SnCSi4 [P1] | revPBE (remark: doubtful: it includes the strain energy of another functional's geometry) | energy of mixing from SnSi2 and CSi2 in the Cm structure 50.44 meV/atom